Simulation summary

DFT (r2SCAN) gives GaLuO [R-3, No. 148] a formation energy of -2.29 eV per atom.
DFT (r2SCAN) predicts that YNiRuIrPdZn [Pm] has a formation energy of -0.33 eV per atom.
DFT (r2SCAN) gives HgTi3C2 [P63/mmc, No. 194] a formation energy of -0.81 eV per atom.
r2SCAN+U+rVV10 predicts that CoSbF6 [P-1, No. 2] has a formation energy of -2.39 eV per atom.
r2SCAN+U+rVV10 predicts that MoRuBa3LiO9 [P-3m1, No. 164] has a formation energy of -2.50 eV per atom.
DFT (r2SCAN) gives TaAgBa2O5 [P21/m, No. 11] a formation energy of -2.69 eV per atom.
DFT (r2SCAN) predicts that SnZr6Si2 [Pnma, No. 62] has a formation energy of -0.62 eV per atom.
r2SCAN+U gives Ni2SiO5 [P-1, No. 2] a formation energy of -1.69 eV per atom.
DFT (r2SCAN) predicts that Th2Ag2N2TeSe [P4mm, No. 99] has a formation energy of -1.39 eV per atom.
DFT (r2SCAN) predicts that GaMnSi [Pmma, No. 51] has a formation energy of -0.17 eV per atom.
DFT (r2SCAN) gives TiGa5O4 [C2/m, No. 12] a formation energy of -1.65 eV per atom.
DFT (r2SCAN) predicts that AlGe3MoN5 [P-1, No. 2] has a formation energy of -0.51 eV per atom.